Relaxed structures from a DFT study of a Si vacancy near the interface of Al2O3 on Si(001)

They can include metastable forms and reference structures, such as a clean host or a free molecule. Learned potentials proposed many of the starting structures, and made any amorphous part.

A periodic cell (Al54H4O93Si103), relaxed in HSE06:
254
Lattice="10.8885 0 0 0 10.8885 0 0.0498 0.3116 31.9149" pbc="T T T"
O 9.727 1.696 0.008
O 1.391 4.203 0.146
O 3.992 7.098 0.186
Si 5.974 10.414 0.546
Si 8.351 2.583 0.582
Si 0.195 5.279 0.586
Si 5.071 5.924 0.567
Si 10.677 0.465 0.708
Si 7.706 8.757 0.721
Si 2.516 3.166 0.785
Si 2.991 8.249 0.79
Si 6.842 1.337 1.881
Si 9.519 4.166 1.945
Si 1.343 6.946 1.881
Si 6.763 6.968 1.908
Si 9.476 9.711 1.929
Si 1.387 1.541 2.049
Si 4.084 4.335 2.026
Si 4.273 9.674 2.071
Si 5.49 2.837 3.209
Si 8.162 5.59 3.241
Si 10.889 8.32 3.236
Si 2.809 0.16 3.321
Si 8.184 0.14 3.397
Si 10.856 2.858 3.4
Si 2.688 5.649 3.372
Si 5.506 8.255 3.446
Si 6.819 4.209 4.624
Si 9.521 6.969 4.632
Si 1.389 9.665 4.629
Si 4.125 1.561 4.681
Si 1.361 4.247 4.714
Si 9.535 1.494 4.759
Si 4.081 6.93 4.761
Si 6.849 9.65 4.761
Si 0.05 0.123 6.048
Si 10.891 5.624 6.031
Si 5.455 0.163 6.051
Si 2.752 2.908 6.077
Si 8.157 2.881 6.051
Si 5.456 5.524 6.067
Si 2.733 8.331 6.05
Si 8.201 8.293 6.087
Si 1.411 1.497 7.415
Si 6.803 1.519 7.428
Si 9.537 4.247 7.38
Si 6.8 6.929 7.418
Si 1.394 6.962 7.408
Si 4.089 9.686 7.417
Si 9.568 9.669 7.422
Si 4.107 4.22 7.521
Si 0.021 2.878 8.724
Si 2.746 0.125 8.811
Si 8.182 0.157 8.759
Si 8.177 5.578 8.75
Si 0.045 8.313 8.755
Si 5.448 8.327 8.789
Si 5.438 2.777 8.881
Si 2.772 5.689 8.854
Si 9.512 1.552 10.099
Si 1.415 4.208 10.082
Si 6.798 4.255 10.119
Si 9.585 6.936 10.059
Si 6.858 9.647 10.141
Si 1.336 9.689 10.157
Si 4.145 1.295 10.301
Si 4.077 7.145 10.313
Si 2.751 2.804 11.433
Si 0.046 5.59 11.398
Si 8.264 8.286 11.425
Si 10.835 0.172 11.454
Si 8.144 2.887 11.469
Si 5.507 5.667 11.494
Si 2.671 8.613 11.772
Si 5.553 10.739 11.794
Si 4.152 4.181 12.705
Si 9.536 4.289 12.739
Si 1.384 1.452 12.784
Si 1.333 6.959 12.804
Si 6.923 7.015 12.848
Si 6.857 1.481 12.875
Si 9.505 9.686 12.858
Si 2.784 10.613 13.698
Si 5.614 8.793 13.776
Si 2.859 5.601 13.982
Si 10.888 2.942 14.075
Si 5.412 2.821 14.156
Si 10.795 8.232 14.184
Si 8.213 0.205 14.294
Si 8.24 5.566 14.258
Si 4.205 7.267 14.98
Si 4.063 1.245 15.342
Si 1.531 4.188 15.332
Si 1.374 9.65 15.294
Si 9.502 1.726 15.536
Si 6.725 4.233 15.531
Si 6.812 9.721 15.646
Si 9.588 6.894 15.714
Si 0.454 0.608 16.339
Si 2.195 2.199 16.457
Si 5.624 6.088 16.48
Si 2.697 8.177 16.516
Si 0.581 5.785 16.716
Si 5.597 0.428 17.023
Si 7.905 2.783 17.019
O 1.669 6.982 17.024
Si 7.974 8.107 16.991
O 6.808 6.958 17.245
O 6.942 1.42 17.456
H 4.644 5.674 17.518
O 3.611 8.704 17.726
H 0.237 0.238 17.768
O 2.251 2.282 18.125
O 0.496 5.053 18.18
O 8.496 8.784 18.353
O 8.268 3.366 18.451
O 5.208 0.372 18.667
Al 1.656 0.837 19.224
Al 1.115 3.611 19.195
O 1.528 10.015 19.26
Al 7.035 0.903 19.353
Al 3.735 8.279 19.394
O 8.795 0.617 19.558
O 0.382 2.041 19.607
O 2.544 4.636 19.558
O 5.436 7.623 19.585
O 5.443 4.709 19.744
Al 1.187 6.027 19.732
O 7.936 5.627 19.831
O 2.263 7.463 19.946
Al 8.651 9.648 19.899
Al 6.274 6.167 19.998
Al 7.627 3.786 20.117
O 10.712 7.186 20.074
O 6.584 2.292 20.283
Al 0.873 8.768 20.325
O 6.913 10.186 20.283
Al 4.471 0.222 20.362
O 2.926 1.065 20.456
Al 3.95 4.418 20.537
O 0.329 4.644 20.545
Al 9.864 1.608 20.57
O 4.29 9.417 20.638
Al 9.13 6.644 20.677
O 10.182 9.618 20.766
Al 6.024 8.737 20.929
O 9.083 3.128 21.112
O 8.086 8.118 21.053
O 4.169 3.034 21.603
O 6.13 6.592 21.757
O 5.232 0.731 21.895
O 10.64 0.926 21.988
Al 2.858 1.883 22.028
Al 5.875 2.491 22.038
O 6.951 4.05 22.018
O 3.436 5.484 21.97
Al 10.456 4.44 22.104
O 1.387 9.185 22.084
O 9.108 5.691 22.195
O 1.577 3.09 22.368
Al 10.659 10.031 22.479
Al 4.676 6.461 22.722
O 6.22 9.136 22.7
O 7.379 1.666 22.877
Al 8.352 3.112 22.923
Al 2.203 4.631 22.947
Al 8.216 8.441 22.859
Al 6.674 10.927 22.881
O 0.746 5.596 23.019
Al 7.241 5.57 23.067
O 3.996 7.957 23.232
O 10.007 8.295 23.151
O 8.352 10.21 23.234
O 2.199 0.858 23.289
O 10.098 3.161 23.385
Al 2.438 8.756 23.386
Al 0.463 1.803 23.455
Al 10.921 6.98 23.916
O 7.667 7.146 23.93
O 5.315 2.731 23.956
O 5.507 5.563 23.959
O 10.756 10.82 24.203
O 7.99 4.347 24.269
Al 4.992 9.169 24.254
O 3.007 4.157 24.428
O 5.737 10.822 24.467
O 1.477 7.831 24.553
Al 4.774 4.205 24.69
O 3.207 9.734 24.709
Al 9.148 10.471 24.814
Al 2.161 0.435 25.053
Al 5.104 1.42 25.074
O 1.074 2.051 25.247
O 10.293 6.132 25.332
O 3.467 1.56 25.65
Al 8.897 5.054 25.566
Al 7.419 7.676 25.624
O 5.728 8.29 25.626
O 8.582 9.032 25.676
Al 2.36 3.13 25.824
O 8.543 0.575 26.178
Al 2.022 8.439 26.173
O 7.756 6.097 26.422
O 1.461 10.228 26.431
O 4.533 4.341 26.469
O 5.891 1.997 26.565
O 1.876 4.869 26.615
O 3.492 7.433 26.741
O 9.884 4.215 26.799
Al 0.296 5.742 26.906
Al 3.441 5.7 27.051
Al 7.369 1.356 27.192
O 0.818 7.516 27.162
Al 8.25 9.756 27.334
Al 5.221 8.115 27.409
O 7.271 8.284 27.644
O 2.8 2.859 27.7
Al 4.766 2.866 27.687
Al 0.442 10.86 27.753
O 9.959 9.729 27.927
Al 9.689 2.984 27.998
O 7.98 2.641 28.18
Al 7.643 6.586 28.151
O 7.081 10.877 28.237
O 10.643 1.528 28.327
O 5.683 6.541 28.255
O 4.725 9.419 28.387
O 9.453 6.9 28.539
Al 10.661 8.141 28.459
O 0.517 5.233 28.674
O 4.471 1.354 28.803
Al 1.928 4.204 28.753
O 3.352 5.271 28.821
Al 2.74 1.553 28.953
O 5.636 3.785 28.965
O 1.821 10.96 28.957
Al 5.483 10.741 29.151
O 7.986 5.227 29.284
Al 5.026 5.408 29.421
Al 7.321 3.638 29.543
Al 9.836 5.42 29.63
O 9.913 3.514 29.686
O 1.674 2.734 29.842
O 0.573 8.629 29.853
Al 10.893 2.1 30.174
Al 1.403 9.967 30.402
O 5.699 10.881 30.883
O 0.411 0.477 31.06
O 5.489 5.596 31.053
O 7.544 3.187 31.178
O 10.298 5.993 31.197
H 8.174 8.679 31.257
H 3.336 2.821 31.61
O 2.561 9.604 31.578

A periodic cell (Al54H4O93Si103, charge -1, net moment 1 μB), relaxed in HSE06:
254
Lattice="10.8885 0 0 0 10.8885 0 0.0498 0.3116 31.9149" pbc="T T T"
O 9.693 1.68 0.002
O 1.349 4.155 0.158
O 3.943 7.055 0.185
Si 5.942 10.39 0.539
Si 8.314 2.56 0.574
Si 0.165 5.246 0.595
Si 5.035 5.892 0.571
Si 10.642 0.451 0.702
Si 7.664 8.721 0.722
Si 2.477 3.122 0.8
Si 2.959 8.211 0.808
Si 6.808 1.303 1.878
Si 9.48 4.133 1.947
Si 1.306 6.906 1.892
Si 6.72 6.933 1.919
Si 9.442 9.677 1.92
Si 4.048 4.295 2.03
Si 1.346 1.502 2.067
Si 4.25 9.638 2.073
Si 5.444 2.786 3.214
Si 8.118 5.545 3.247
Si 10.84 8.273 3.241
Si 2.765 0.099 3.324
Si 8.142 0.096 3.397
Si 10.808 2.817 3.41
Si 2.643 5.599 3.379
Si 5.472 8.225 3.461
Si 6.772 4.16 4.625
Si 9.48 6.914 4.645
Si 1.334 9.614 4.638
Si 4.088 1.485 4.681
Si 1.32 4.191 4.73
Si 9.484 1.446 4.765
Si 4.023 6.905 4.751
Si 6.832 9.596 4.789
Si 5.396 5.497 6.032
Si 5.419 0.095 6.075
Si 2.697 2.808 6.068
Si 8.104 2.825 6.06
Si 10.846 5.568 6.051
Si 8.183 8.229 6.127
Si 2.67 8.282 6.067
Si 10.867 10.945 6.058
Si 1.341 1.403 7.425
Si 4.062 4.156 7.439
Si 9.484 4.185 7.395
Si 1.334 6.914 7.44
Si 6.734 6.87 7.417
Si 4.035 9.619 7.44
Si 6.779 1.444 7.451
Si 9.549 9.601 7.491
Si 10.832 2.779 8.735
Si 5.398 2.778 8.808
Si 2.715 5.55 8.786
Si 8.107 5.521 8.75
Si 5.385 8.247 8.812
Si 2.691 10.948 8.837
Si 8.11 10.934 8.827
Si 0.05 8.272 8.871
Si 6.799 4.13 10.129
Si 1.304 4.163 10.056
Si 9.424 6.942 10.077
Si 4.061 1.399 10.184
Si 9.503 1.411 10.153
Si 4.066 6.88 10.234
Si 6.654 9.65 10.23
Si 1.437 9.582 10.331
Si 10.713 5.47 11.319
Si 2.652 2.801 11.414
Si 8.059 2.696 11.505
Si 5.515 5.518 11.507
Si 8.105 8.296 11.495
Si 10.881 10.977 11.559
Si 5.147 10.831 11.704
Si 2.74 8.118 11.78
Si 4.084 4.118 12.71
Si 9.482 4.104 12.709
Si 1.121 6.73 12.727
Si 6.662 1.342 12.879
Si 1.433 1.418 12.874
Si 6.944 6.825 12.907
Si 9.448 9.635 12.896
Si 2.735 5.527 13.941
Si 3.046 10.846 13.868
Si 10.852 2.861 14.066
Si 5.369 2.817 14.186
Si 8.329 5.442 14.232
Si 3.5 7.788 14.152
Si 10.829 8.229 14.164
Si 8.085 10.991 14.317
Si 5.743 7.887 14.618
Si 1.353 9.824 15.226
Si 1.451 4.147 15.337
Si 4.054 1.367 15.527
Si 9.394 1.693 15.519
Si 6.746 4.207 15.496
Si 9.6 6.881 15.699
Si 6.803 9.622 15.837
Si 5.804 6.205 16.27
Si 0.357 0.662 16.392
Si 2.578 8.285 16.38
Si 2.14 2.236 16.54
Si 0.581 5.791 16.697
O 1.69 6.995 16.884
Si 7.857 2.776 17.03
Si 5.576 0.408 17.104
H 4.556 6.037 17.062
Si 8.07 8.072 17.119
O 6.932 1.394 17.511
O 6.927 6.779 17.468
O 3.652 8.624 17.536
H 0.14 0.225 17.803
O 2.236 2.353 18.206
O 0.557 5.111 18.19
O 8.212 3.423 18.436
O 8.607 8.672 18.507
O 5.19 0.354 18.734
Al 1.186 3.647 19.226
Al 6.428 6.259 19.231
O 1.617 10.052 19.235
Al 1.685 0.881 19.281
Al 3.78 8.327 19.271
Al 7.03 0.906 19.412
O 2.624 4.705 19.535
O 5.478 7.684 19.451
O 8.796 0.648 19.619
O 5.576 4.796 19.58
O 0.407 2.078 19.678
Al 1.243 6.077 19.712
O 8.011 5.721 19.769
O 2.307 7.52 19.85
Al 8.681 9.689 19.983
Al 7.566 3.885 20.106
O 10.774 7.234 20.108
O 6.59 2.331 20.29
Al 0.938 8.814 20.313
O 6.914 10.178 20.321
Al 4.491 11.048 20.427
O 2.973 1.065 20.492
Al 4.082 4.533 20.458
Al 9.863 1.669 20.607
O 0.413 4.687 20.553
O 4.314 9.35 20.649
Al 9.15 6.745 20.656
O 10.263 9.697 20.772
Al 6.075 8.589 20.984
O 9.075 3.209 21.087
O 8.16 8.206 21.112
O 4.238 3.129 21.523
O 6.138 6.792 21.731
O 5.221 0.779 21.934
O 3.488 5.561 21.91
Al 2.972 1.945 22.024
Al 5.897 2.544 22.022
O 6.943 4.135 21.975
O 10.619 0.992 22.057
Al 10.459 4.555 22.07
O 1.443 9.219 22.08
O 9.116 5.773 22.16
O 1.665 3.143 22.342
Al 10.728 10.076 22.499
Al 4.712 6.548 22.672
O 6.265 9.204 22.745
O 7.394 1.741 22.865
Al 8.37 3.198 22.882
Al 2.246 4.715 22.879
Al 8.246 8.518 22.906
Al 6.704 10.984 22.907
O 0.78 5.673 22.987
Al 7.238 5.676 22.991
O 10.04 8.355 23.168
O 2.233 0.934 23.265
O 10.137 3.277 23.334
O 4.019 8.008 23.27
O 8.401 10.29 23.277
Al 0.549 1.965 23.382
Al 2.464 8.793 23.403
O 5.286 2.776 23.929
O 5.525 5.617 23.907
Al 0.059 7.03 23.915
O 7.707 7.195 23.945
O 7.996 4.417 24.219
Al 5.021 9.22 24.261
O 10.879 10.758 24.255
O 3.014 4.244 24.394
O 5.749 10.88 24.49
O 1.501 7.863 24.565
Al 4.782 4.273 24.651
O 3.201 9.789 24.721
Al 9.238 10.49 24.84
Al 2.086 0.464 25.016
Al 5.066 1.468 25.056
O 1.056 2.135 25.192
O 10.307 6.162 25.316
Al 8.898 5.096 25.534
O 3.429 1.604 25.627
Al 7.435 7.712 25.63
O 5.748 8.334 25.639
O 8.61 9.061 25.694
Al 2.366 3.182 25.779
O 8.588 0.607 26.185
Al 2.035 8.484 26.179
O 4.536 4.381 26.439
O 7.767 6.128 26.422
O 5.885 2.032 26.539
O 1.47 10.264 26.466
O 1.879 4.898 26.602
O 3.502 7.466 26.743
O 9.876 4.243 26.778
Al 0.296 5.767 26.891
Al 3.442 5.733 27.032
Al 7.369 1.382 27.155
O 0.824 7.541 27.159
Al 8.26 9.785 27.342
Al 5.23 8.142 27.41
O 2.809 2.891 27.685
Al 4.764 2.899 27.662
O 7.285 8.312 27.657
Al 0.451 10.873 27.783
Al 9.69 3.004 27.977
O 9.961 9.75 27.952
O 7.98 2.661 28.157
Al 7.649 6.609 28.152
O 7.075 10.91 28.213
O 10.652 1.55 28.321
O 5.694 6.57 28.26
O 4.725 9.441 28.389
O 9.458 6.918 28.547
Al 10.667 8.157 28.46
Al 1.932 4.225 28.728
O 0.513 5.245 28.658
O 4.476 1.382 28.787
O 3.354 5.299 28.803
Al 2.747 1.583 28.939
O 5.638 3.811 28.941
O 1.834 10.987 28.982
Al 5.483 10.769 29.139
O 7.986 5.242 29.281
Al 5.025 5.427 29.411
Al 7.321 3.65 29.526
Al 9.835 5.428 29.623
O 9.906 3.524 29.675
O 1.673 2.761 29.823
O 0.591 8.646 29.845
Al 10.896 2.117 30.164
Al 1.41 9.982 30.416
O 5.683 10.883 30.874
O 0.403 0.489 31.057
O 5.469 5.581 31.052
O 7.523 3.176 31.16
O 10.29 5.982 31.198
H 8.126 8.633 31.258
H 3.291 2.765 31.627
O 2.533 9.588 31.613

A periodic cell (Al54H4O93Si103, charge -1, net moment 1 μB), relaxed in HSE06:
254
Lattice="10.8885 0 0 0 10.8885 0 0.0498 0.3116 31.9149" pbc="T T T"
O 1.396 4.182 0.133
O 3.996 7.063 0.163
Si 5.979 10.39 0.542
Si 8.354 2.56 0.576
Si 0.201 5.258 0.583
Si 5.08 5.897 0.562
Si 10.682 0.444 0.703
Si 7.712 8.732 0.712
Si 2.52 3.143 0.777
Si 3.001 8.218 0.774
Si 6.852 1.309 1.875
Si 9.527 4.138 1.937
Si 1.354 6.921 1.873
Si 6.77 6.94 1.9
Si 9.484 9.685 1.92
Si 1.394 1.516 2.042
Si 4.092 4.307 2.018
Si 4.279 9.637 2.059
Si 5.498 2.806 3.202
Si 8.168 5.56 3.232
Si 0.01 8.292 3.228
Si 2.815 0.12 3.306
Si 8.192 0.112 3.392
Si 10.861 2.829 3.394
Si 2.697 5.619 3.366
Si 5.512 8.224 3.441
Si 6.829 4.176 4.617
Si 9.531 6.936 4.619
Si 1.396 9.634 4.625
Si 4.137 1.513 4.662
Si 1.371 4.213 4.706
Si 9.542 1.464 4.758
Si 4.091 6.897 4.758
Si 6.859 9.616 4.753
Si 0.053 0.089 6.048
Si 5.47 0.127 6.048
Si 2.759 2.848 6.048
Si 0.011 5.593 6.021
Si 2.743 8.301 6.046
Si 8.164 2.85 6.053
Si 5.465 5.484 6.06
Si 8.214 8.257 6.074
Si 1.42 1.459 7.412
Si 6.818 1.481 7.434
Si 9.55 4.217 7.379
Si 1.398 6.929 7.397
Si 6.815 6.896 7.404
Si 9.571 9.633 7.42
Si 4.104 9.653 7.416
Si 4.116 4.142 7.482
Si 0.03 2.841 8.727
Si 8.19 5.549 8.748
Si 2.751 0.087 8.811
Si 8.192 0.116 8.774
Si 2.785 5.601 8.783
Si 0.062 8.296 8.753
Si 5.463 8.278 8.777
Si 5.439 2.729 8.884
Si 9.55 1.501 10.118
Si 1.423 4.184 10.073
Si 6.818 4.206 10.109
Si 9.598 6.917 10.054
Si 4.066 7.025 10.213
Si 1.393 9.617 10.17
Si 6.846 9.622 10.155
Si 4.136 1.255 10.32
Si 2.761 2.8 11.441
Si 0.06 5.577 11.396
Si 8.284 8.282 11.422
Si 0.028 0.146 11.476
Si 8.155 2.845 11.469
Si 5.528 5.639 11.458
Si 2.827 8.504 11.668
Si 5.503 10.68 11.831
Si 4.172 4.185 12.703
Si 9.51 4.304 12.72
Si 1.385 6.972 12.737
Si 1.397 1.5 12.838
Si 6.904 7.036 12.828
Si 6.842 1.456 12.873
Si 9.534 9.692 12.851
Si 5.572 8.819 13.726
Si 2.913 10.839 13.831
Si 2.867 5.613 13.963
Si 10.863 2.988 14.063
Si 5.451 2.857 14.167
Si 8.25 5.619 14.236
Si 10.881 8.276 14.151
Si 8.229 0.212 14.289
Si 4.208 7.286 14.965
Si 1.512 4.233 15.318
Si 1.446 9.723 15.28
Si 4.08 1.389 15.446
Si 9.522 1.738 15.536
Si 6.766 4.272 15.527
Si 6.796 9.741 15.618
Si 9.615 6.963 15.679
Si 0.496 0.652 16.353
Si 2.197 2.29 16.496
Si 5.644 6.12 16.463
Si 2.71 8.211 16.506
Si 0.58 5.837 16.704
Si 5.611 0.462 17.02
Si 7.93 2.801 17.017
O 1.672 7.028 17.032
Si 7.976 8.152 16.969
O 6.827 6.986 17.244
O 6.959 1.444 17.47
H 4.673 5.702 17.51
O 3.618 8.727 17.732
H 0.234 0.335 17.793
O 2.197 2.381 18.172
O 0.495 5.1 18.174
O 8.489 8.817 18.349
O 8.287 3.376 18.461
O 5.228 0.391 18.679
Al 1.625 0.875 19.216
Al 1.093 3.643 19.193
Al 7.03 0.922 19.349
O 1.518 10.05 19.278
Al 3.726 8.298 19.393
O 8.789 0.634 19.57
O 2.515 4.678 19.593
O 5.428 7.638 19.602
O 0.366 2.073 19.653
Al 1.172 6.058 19.721
O 5.423 4.729 19.751
O 7.929 5.634 19.839
Al 8.648 9.666 19.896
Al 6.267 6.179 19.999
O 2.251 7.493 19.956
Al 7.635 3.796 20.113
O 10.701 7.218 20.078
O 6.584 2.313 20.288
Al 0.866 8.794 20.325
O 6.918 10.209 20.311
Al 4.46 0.244 20.351
O 2.917 1.09 20.444
Al 3.933 4.442 20.542
O 0.285 4.683 20.535
Al 9.849 1.619 20.588
O 4.284 9.44 20.638
Al 9.127 6.652 20.675
O 10.172 9.639 20.779
Al 6.015 8.763 20.924
O 9.076 3.145 21.133
O 8.082 8.126 21.053
O 4.155 3.055 21.609
O 6.131 6.59 21.767
O 5.22 0.749 21.892
O 10.612 0.939 22.016
Al 2.841 1.903 22.016
Al 5.866 2.506 22.032
O 6.941 4.059 22.029
O 3.43 5.502 21.986
Al 10.442 4.45 22.1
O 1.377 9.201 22.094
O 9.097 5.708 22.205
O 1.556 3.111 22.361
Al 10.651 10.041 22.489
Al 4.677 6.472 22.727
O 6.209 9.143 22.7
O 7.371 1.675 22.88
Al 8.34 3.123 22.931
Al 2.193 4.646 22.946
Al 8.208 8.448 22.855
Al 6.666 10.937 22.868
O 0.736 5.606 23.021
Al 7.235 5.581 23.064
O 3.991 7.966 23.237
O 9.997 8.305 23.16
O 8.342 10.215 23.243
O 2.185 0.884 23.287
O 10.087 3.181 23.401
Al 2.429 8.759 23.386
Al 0.454 1.827 23.458
Al 10.909 6.985 23.916
O 7.659 7.157 23.933
O 5.306 2.74 23.958
O 5.498 5.578 23.973
O 10.757 10.814 24.221
O 7.976 4.356 24.276
Al 4.986 9.179 24.25
O 2.995 4.16 24.426
O 5.727 10.83 24.461
O 1.471 7.832 24.554
Al 4.763 4.213 24.688
O 3.195 9.745 24.704
Al 9.143 10.47 24.818
Al 2.14 0.439 25.047
Al 5.09 1.426 25.068
O 1.06 2.06 25.252
O 10.285 6.135 25.335
O 3.454 1.562 25.648
Al 8.89 5.057 25.568
Al 7.409 7.68 25.624
O 5.72 8.3 25.628
O 8.574 9.033 25.686
Al 2.352 3.134 25.823
O 8.538 0.577 26.18
Al 2.013 8.44 26.173
O 7.75 6.102 26.424
O 1.453 10.226 26.434
O 4.521 4.339 26.469
O 5.879 1.994 26.562
O 1.87 4.872 26.611
O 3.483 7.433 26.742
O 9.877 4.215 26.8
Al 0.29 5.739 26.906
Al 3.432 5.7 27.053
Al 7.359 1.356 27.189
O 0.81 7.515 27.161
Al 8.241 9.755 27.34
Al 5.213 8.115 27.409
O 2.791 2.86 27.702
Al 4.755 2.863 27.684
O 7.261 8.285 27.653
Al 0.436 10.855 27.759
O 9.95 9.726 27.931
Al 9.684 2.979 27.997
O 7.974 2.64 28.175
Al 7.636 6.586 28.154
O 7.071 10.878 28.235
O 10.635 1.521 28.329
O 5.673 6.539 28.252
O 4.715 9.419 28.385
O 9.446 6.897 28.542
Al 10.653 8.137 28.459
O 0.512 5.231 28.672
O 4.462 1.352 28.803
Al 1.92 4.199 28.763
O 3.344 5.268 28.823
Al 2.732 1.55 28.955
O 5.63 3.781 28.957
O 1.821 10.953 28.953
Al 5.475 10.738 29.152
O 7.98 5.223 29.282
Al 5.021 5.402 29.419
Al 7.313 3.634 29.542
Al 9.83 5.414 29.631
O 9.909 3.51 29.682
O 1.662 2.727 29.841
O 0.573 8.623 29.846
Al 10.881 2.092 30.184
Al 1.41 9.955 30.399
O 5.7 10.87 30.879
O 5.504 5.571 31.045
O 0.419 0.461 31.054
O 7.546 3.167 31.169
O 10.303 5.981 31.195
H 8.177 8.658 31.245
H 3.334 2.799 31.596
O 2.576 9.574 31.558
O 9.782 1.987 31.903
